Computed values

compound	space group	system	theory	remark	E<sub>strain</sub> [meV per atom]
CoFeMn<sub>2</sub>	P4/mmm	+2% strain applied along the [001] axis	DFT-LDA	doubtful: it includes the strain energy of another functional's geometry	4.436